- α-gallium nitride, Nb_Ga center, charge 0, spin 1, about C3v symmetry: DD-PBE0 on HSE06 geometries total net spin on gallium atoms 0.18 electrons, total net spin on nitrogen atoms 0.33 electrons, total net spin on niobium atoms 1.49 electrons
- SiHI2 adsorbate on Si-terminated TaSi2(10-12) bearing 6.5 I atoms nm⁻², 1.53 nm² cell: rev-vdW-DF2 (remark: this method missed its lab check on clean surfaces; the surface itself rearranges; the layer rearranges into a higher form than its reference, and a lower one may exist; an adsorbed state may be short-lived; the search may have missed a lower arrangement of the layer) ΔΔE_ads vs. clean surface (positive = weaker binding) 1.60 eV
- aqueous reaction Si(CH3)F2-OSiH3 + H2O (Si–O cleavage, low-k organosilicate cluster model), 3 further explicit waters, in pure water, associative path: ωB97M-V/SMD//B3LYP-D4 (remark: this method missed its lab check) activation free energy at 25 °C (largest rise from the reactants or any earlier minimum) 73.8 kJ mol⁻¹, log10 of the per-bond transition state theory rate in s⁻¹ at 25 °C in pure H2O -0.1
- Mg-doped monoclinic Hf0.75Zr0.25O2 (P21/c) with Mg on 3.12% of cation sites and charge-compensating vacancies on 1.56% of O sites, stress-free, one quasi-random Hf23Zr8MgO63 cell: PBEsol (remark: not checked against measurements) ΔE vs. Pca2_1 -56.5 meV per formula unit
- non-crystalline Si3N4 with surface concentrations [NH2] = 4.3 nm⁻² and [NH] = 4.3 nm⁻², etch step (*N)3SiF + HCl(g) → (*N)2SiClF + *NH (HCl breaking the Si-N back bond), at the Si that starts bonded to F at 1.60, N at 1.73, N at 1.76 and N at 1.78 Å, whose 1.73 Å bond breaks, 1.16 nm² cell: r²SCAN+rVV10 (remark: this method missed its lab check on barriers; a higher saddle may lie on the way; a lower path may exist; its edge-sharing tetrahedra may be unusually reactive; one patch of a glass that a learned potential made; one site of one small amorphous model; the surface is metastable, as it has a lower form) transition state energy ETS referenced to the free reactants 0.53 eV
- Ti(C6H6)2 adsorbed on the Si-terminated (111) face of C54-type TiSi2 after preadsorption of 17.6 Ti atoms per nm², 1.82 nm² cell: r²SCAN+rVV10//rev-vdW-DF2 (remark: the same calculation in rev-vdW-DF2 missed its lab check on clean surfaces; it may split as it lands) chemisorption or physisorption energy (negative if bound) -3.49 eV, ΔΔE_ads vs. clean surface (positive = weaker binding) -2.33 eV
- IrO2 [P42/mnm], Pt migration by the vacancy mechanism, on Ir's site, paired with a vacancy of Ir: RPBE on r²SCAN geometries (remark: the same calculation in r2SCAN missed its lab check; a structure wasn't relaxed in its final electronic state) diffusion activation energy at constant vacancy concentration 4.00 eV
- Co(Me-amd)2 adsorbed on Co/Si-terminated CoSi(100) precovered with 3.8 I per nm², 1.56 nm² cell, Me-amd: N,N'-dimethylacetamidinate: optB88-vdW//rev-vdW-DF2 (remark: the same calculation in rev-vdW-DF2 missed its lab check on clean surfaces; the search may have missed a lower arrangement of the layer) chemisorption or physisorption energy (negative if bound) -4.98 eV, ΔΔE_ads vs. clean surface (positive = weaker binding) -0.08 eV
- α-cristobalite SiO2(101) at a hydroxyl coverage of 4.9 nm⁻² (one OH per silanol Si), reaction Ta-O-H* + TiCl4 → Ta-O-TiCl3* + HCl (next cycle's ligand exchange; following O-H* + TaCl5 → O-TaCl4* + HCl and then O-TaCl4* + H2O → O-TaCl3(OH)* + HCl and then O-TaCl3(OH)* + H2O → O-TaCl2(OH)2* + HCl and then O-TaCl2(OH)2* + H2O → O-TaCl(OH)3* + HCl and then O-TaCl(OH)3* + H2O → O-Ta(OH)4* + HCl; the grafted Ta is bonded to one O and one OH of the surface), 1.63 nm² cell: rev-vdW-DF2//r²SCAN+rVV10 (remark: r2SCAN+rVV10 missed its lab check on barriers) E(TS) − E(adsorbed reactants) 0.81 eV, transition state energy ETS referenced to the non-interacting reactants -0.35 eV, reverse barrier from the adsorbed products 0.24 eV
- individual Mn adatom on Cu(100) at +1.5% (tensile) in-plane biaxial strain: RPBE (remark: not checked against measurements) Ea for hopping along the fast-diffusion direction 0.440 eV, energy barrier for the exchange mechanism with a surface atom 0.585 eV
- hydroxylated monoclinic ZrO2 (-111) facet with 4.5 μ-OH groups per nm², Al atom (bonded to 2 C and Cl, and to 2 O of the surface) of intact adsorbed AlMe2Cl, coverage 0.75 per nm²: PBEsol ΔSCF on r²SCAN+rVV10 geometries (remark: its lab check passed, but had no case like this; partly dissociated, with a bond stretched by over 18%; its calibration, in a metal, may not carry over; a bond of the surface opens) Al 2p3/2 binding energy (referenced to the vacuum level of the adsorbate-free surface, calibrated to one measured line) 77.61 eV
- cubic platinum dialuminide [No. 225], fluorite-type structure, in shear on (111) along [-1-12], other stresses relaxed: r2SCAN (remark: past the first instability in r2SCAN) smallest aluminum–aluminum separation at maximum stress between atoms that were neighbours at zero strain 2.86 Å, length of the longest original Al–Al bond at the stress maximum 3.29 Å, d_min(Pt–Al) at peak stress (neighbor pairs of the unstrained lattice) 2.54 Å, max. Pt-Al interatomic distance at max. stress (zero-strain neighbor list) 2.57 Å